First-principles data

At the rev-vdW-DF2//r2SCAN+rVV10 level, the etch step Cl(g) → Cl (on the site's own Si), with the surface's Si-Si and Si-Si (the named bond) parted, and Si-Cl formed (the first reaction of Cl• near the Si-Si back bond of (*Si)2SiCl2; once the site has reacted with 1 Cl2) on Si(111) with one Cl on each top Si atom (lateral cell area of 1.15 nm²) (remark: r2SCAN+rVV10 missed its lab check on barriers; an adsorbed atom starts beneath the surface; another bond may react more easily; includes the strain of a crowded layer; its electronic state is in doubt; semilocal DFT tends to lower or remove radicals' barriers) shows a reverse barrier of 2.30 eV.